Task: estimate the HSE06 hybrid DFT result for a slab model of the (100) surface of Y2Zn2Al (≈10-Å-thick layer with the outermost Y substituted by Gd, indices in the ordered crystal's lattice basis).
Answer: calculated band gap 0.00 eV

Q: What does HISS give for a (010) slab of InAuZrTe3 (P21/m, #11) (4.1-Å-thick slab)?
A: The calculated band gap is 1.92 eV.

Q: What does DFT (PBEsol) give for Ti4PdZn (P4/mmm, #123)?
A: The calculated band gap is 0.00 eV.

Task: estimate the r²SCAN+SOC result for SrCaMg4Pt2 (Pm, #6).
Answer: calculated band gap 0.00 eV